Calculated properties

| formula | case | functional | remark | reaction energy (from the separated reactants to the adsorbed products) [eV] | reaction energy (from the separated reactants to the separated products) [eV] |
|---|---|---|---|---|---|
| a-HfO2 with 6.7 F/nm² | reaction [C2H6N]* + MoO2Cl2 → Cl* + [C2H6N]MoO2Cl at a full inhibitor layer of (dimethylamino)trimethylsilane (bound by SiMe3(NMe2) + F* → C2H6N* + SiC3H9F; 2.5 per nm²), 1.19 nm² cell | optB88-vdW//r2SCAN+rVV10 | not checked against measurements; one patch of a glass that a learned potential made; the slab has a lower form | -0.16 | -0.55 |